Computed values

With MEAM (force field), we obtain for Fe3Mn (space group R-3m, No. 166) a shear modulus (Hill average) of 41.55 GPa, a Young's modulus (Hill average) of 114.9 GPa, an elastic constant C11 of 243.6 GPa, an elastic constant C12 of 132.2 GPa, an elastic constant C13 of 112.5 GPa and an elastic constant C33 of 263.5 GPa. With PET-OMat-S (machine-learned potential), we obtain for Li6ZnGa2 (space group C2/m) a shear modulus (Hill average) of 9.24 GPa, a Young's modulus (Hill average) of 24.81 GPa, a highest zone-centre vibration of the computed cell of 355.5 cm⁻¹, a Poisson's ratio (Hill average) of 0.342, a longitudinal speed of sound in a polycrystal of 3.869 km/s and a transverse speed of sound in a polycrystal of 1.895 km/s. Calculations on Al2GaPAs2 (space group P1) with PET-MAD-S 1.6 (machine-learned potential) yield a shear modulus (Hill average) of 42.01 GPa, a Young's modulus (Hill average) of 105.0 GPa, a highest zone-centre vibration of the computed cell of 419.0 cm⁻¹, an energy of mixing from Ga3PAs2 and Al3PAs2 in the P3m1 structure of 1.743 meV/atom, a Poisson's ratio (Hill average) of 0.250 and a Vickers hardness (empirical estimate) of 6.344 GPa. With MACE-MPA-0 (machine-learned potential), we obtain for LiGaO2 (lithium gallate) (space group P4/mmm, No. 123) a shear modulus (Hill average) of 116.2 GPa, a Young's modulus (Hill average) of 284.2 GPa, an elastic constant C11 of 292.7 GPa, an elastic constant C12 of 76.67 GPa, an elastic constant C13 of 96.07 GPa and an elastic constant C33 of 454.6 GPa. Calculations on In2CTe (space group R3m, No. 160) with PET-OMat-S (machine-learned potential) yield a shear modulus (Hill average) of 16.82 GPa, a Young's modulus (Hill average) of 44.78 GPa, an elastic constant C11 of 96.86 GPa, an elastic constant C12 of 28.95 GPa, an elastic constant C13 of 19.35 GPa and an elastic constant C33 of 74.32 GPa. Calculations on VFe2N3 (space group P3m1, No. 156) with MACE-MPA-0 (machine-learned potential) yield a shear modulus (Hill average) of 28.96 GPa, a Young's modulus (Hill average) of 79.60 GPa, an elastic constant C11 of 171.5 GPa, an elastic constant C12 of 122.5 GPa, an elastic constant C13 of 57.97 GPa and an elastic constant C33 of 149.1 GPa. With SevenNet-l3i5 (machine-learned potential), we obtain for Al2GaCa3Sb (space group Imm2, No. 44) a shear modulus (Hill average) of 17.86 GPa, a Young's modulus (Hill average) of 46.40 GPa, a Poisson's ratio (Hill average) of 0.299, a longitudinal speed of sound in a polycrystal of 4.409 km/s, a transverse speed of sound in a polycrystal of 2.360 km/s and an elastic Debye temperature of 261.4 K. With MEAM (force field), we obtain for CoNiAl2 (space group P21) a shear modulus (Hill average) of 53.43 GPa and a Young's modulus (Hill average) of 142.4 GPa.